First-principles data

Within PET-OMAD-S (machine-learned potential), PtSe (R3m, No. 160) is found to have a cell volume per atom of 18.9 Å3/atom.